First-principles data

1. Ni4GeSi (space group C2/m): GGA-PBEsol average of the 10 shortest interatomic distances from the Ni site 2.524 angstrom